Simulation summary

When Ti substituting for Sc (site 1 of 3) in ScAlN2 (space group P4mm) (1 in 12) is calculated with HSE06 (remark: doubtful), the calculated maximum bandgap in the neighbourhood of the Fermi energy is 0.784 eV.

We ran WC on Sn_{Sb} in BaSrAg2Sb2 (space group P-3m1, trigonal) (site fraction 1/8) (remark: doubtful: it includes the strain energy of another functional's geometry) and found that its energy of substitution is 0.93 eV.

We ran vdW-DF-C09 on a (110)-oriented zircon-type hafnium silicate surface (film thickness 7.0 Å) and found that its calculated smallest direct gap is 4.234 eV.

We ran r2SCAN on Hf substituting for Pu in PuH3 (space group P-3m1) (1 in 12) and found that its DOS within ~0.4 eV of EF is 0.320 states/eV per atom, its spin polarisation near the Fermi level is -8.15 %, its total spin moment per cell is 4.673 μ_B and its maximum spin magnetic moment on a single atom is 4.957 μ_B.

When a (110)-oriented HfZrSi2 surface (space group P4/mmm, tetragonal) (film thickness 10.6 Å) is calculated with PBEsol, the surface energy γ is 1.18 J/m².

We ran MS1 on a (10-10)-oriented ScRuIn surface (space group P-62m, hexagonal) (film thickness 17.5 Å) and found that its DOS within ~0.2 eV of EF is 0.653 states/eV per atom.

We ran HSE06 on ThOs2 (space group Fd-3m, cubic) and found that its DOS within ~0.4 eV of EF is 0.682 states/eV per atom.

We ran optPBE-vdW on Y2N (space group I41/amd, tetragonal) and found that its DOS within ~0.4 eV of EF is 0.869 states/eV per atom.

When Ni_{Si} in cadmium silicon phosphide (space group I-42d, tetragonal) (site fraction 1/8) is calculated with r2SCAN, the energy of substitution is 2.00 eV.

We ran r²SCAN+SOC on La2Pd6P (space group R-3m) and found that its formation enthalpy is -0.89 eV per atom.

We ran PBEsol on O_{N} in molybdenum mononitride (space group P63/mmc, hexagonal) (O doping level: 6.25%) and found that its DOS within ~0.4 eV of EF is 0.454 states/eV per atom.

When the (001) surface of ScRhAs (space group Pnma) (11.2 Å film) is calculated with SG4, the DOS within ~0.2 eV of EF is 0.770 states/eV per atom.

When Ga7HgP4As4 (space group P1) (middle pair) is calculated with PET-OMat-S (machine-learned potential) (remark: doubtful: the cell, or its vacuum, may be too small for this result), the energy change ΔE on forming the pair from isolated defects is 0.052 eV.

We ran TM on La6Rh2CoAu (space group R3) and found that its DOS within ~0.4 eV of EF is 0.858 states/eV per atom.

We ran r2SCAN on Zr2CoNi3Ge3 (space group Amm2, orthorhombic) and found that its V/N is 14.2 Å^3/atom.

We ran rVV10 on a 2D form of ScHfTe4 (space group P2/m, monoclinic) (1 ML) and found that its formation enthalpy is -0.72 eV per atom.

When Vac_{Te}^{0} (4-fold site) in NiAuTe4 (space group P2/m, monoclinic) (24 atoms per supercell, pure elements as reference) is calculated with BEEF-vdW (remark: doubtful: it includes the strain energy of another functional's geometry), the E_f is 0.51 eV.

We ran r²SCAN+SOC on a (010)-oriented Au6Ag2Ge surface (space group Cmmm, orthorhombic) (film thickness 7.0 Å) and found that its DOS within ~0.2 eV of EF is 0.371 states/eV per atom.

We ran r²SCAN+D3(BJ)-ATM on a neutral Se-on-Te antisite in SrLaAgSeTe2 (space group Cmcm) (36-atom cell) and found that its calculated maximum bandgap in the neighbourhood of the Fermi energy is 1.419 eV and its calculated energy separation between the highest filled and lowest empty states is 1.419 eV.

When KAgZrF6 (space group P312) is calculated with HSE06, the unit-cell parameter a is 6.112 angstrom and the unit cell dimension c is 5.365 angstrom.

When PbF3 (space group Fm-3m, cubic) is calculated with HSE06, the formation enthalpy is -2.17 eV per atom.

We ran LDA on MgSc2Br6 (space group C2/m, monoclinic) (remark: doubtful: it includes the strain energy of another functional's geometry) and found that its formation enthalpy is -1.86 eV per atom.

When zirconium molybdate (space group C2/m, monoclinic) is calculated with G0W0+BSE, the binding energy of the lowest Q = 0 exciton is 0.863 eV, the E_opt (first bright exciton) is 3.875 eV, the R at 589 nm is 12.75 % and the real part of the complex refractive index at 589 nm is 2.111.

We ran PBEsol on NiPtCu12 (space group P-1, triclinic) and found that its formation enthalpy is -0.03 eV per atom.